Calculated properties

According to r2SCAN+rVV10, Ag (111) bonded to InTaO$_{4}$ (010) has a spacing of 2.16 Å.